Computed values

With HSE06+D3(BJ), we obtain for an O vacancy near the interface of amorphous HfO₂ on one-layer MoS₂ (site in the amorphous HfO₂ film, 5.2 Å off interface 1, CN = 4 (Hf)) (remark: one site in one model; one charge is only metastable; a nearby site is lower; a lower state of another sort isn't counted; not converged with the cell's size; a lower structure may be missing; this method missed its lab check; includes rebonding) a mass-weighted displacement ΔQ between the charge states (+2/0) of 28.1 amu^½ Å.